Pnnm Pd2B(110) with a Fm-3m Th(111) overlayer by r2SCAN+rVV10 -> work of separation 3.00 J/m^2, shortest interfacial contact distance 2.89 Å, Φ(Th) − Φ(Pd2B) -0.66 eV
P-3m1 BaMg2Bi2(0001) with a Pm-3m TmMg(110) overlayer by r2SCAN+rVV10 -> shortest interfacial contact distance 2.84 Å, interface dipole potential step ΔV 0.65 eV
Zn(0001) in contact with Mg-terminated KMgF3(001) by r2SCAN+rVV10 (remark: this method failed a lab check: a work of adhesion's change between two substrates) -> work of separation 0.36 J/m^2, metal–substrate work of adhesion Wa (not exceeding 2σ_metal) 0.36 J/m^2, contact angle 112 deg
P3121 Se(10-10) with a P63/mmc RhTe(10-10) overlayer by r2SCAN+rVV10 (remark: this method failed a lab check: work of separation) -> work of separation 0.28 J/m^2
Bi(0001) in contact with LaInO3(100) by r2SCAN+rVV10 (remark: this method failed a lab check: a work of adhesion's change between two substrates) -> work of separation 0.44 J/m^2, metal–substrate work of adhesion Wa (not exceeding 2σ_metal) 0.44 J/m^2, contact angle 65 deg
largely disordered Hf3La on amorphous HfO2 with 4.5 O/nm² between them by r2SCAN with HSE06 band edges (remark: a learned potential made the glass; doubtful) -> p-SBH 4.675 eV
largely disordered Ca on top of a-HfSiO4, with 2 O/nm² at the interface by DFT-r2SCAN (remark: a learned potential made the glass) -> vacuum work function of the separated metal slab 2.838 eV, rigid work of separation 2.999 J/m^2
interface of AgNbO3 with Ba0.5Ca0.5TiO3, strained to SrTiO3 (001) by a dielectric-dependent hybrid + SOC -> valence band offset of AgNbO3 with respect to Ba0.5Ca0.5TiO3 0.651 eV, theoretical band gap Eg of AgNbO3 2.178 eV, theoretical band gap Eg of Ba0.5Ca0.5TiO3 3.390 eV